First-principles data

second transition state in the aqueous cleavage of the Si-Sb bond of SiH2(OH)-SbH2 (a cluster model of antimony-doped silicon) by NH2O⁻, 3 further explicit waters, etchant at 1 mol/L, associative path; at this point: Si-Sb breaks
functional: ωB97M-V/SMD//B3LYP-D4
WBI(Si–Sb_leaving): 0.36
q_IAO(central Si): 1.22 e
IAO-derived partial atomic charge on the Sb being displaced: -0.44 e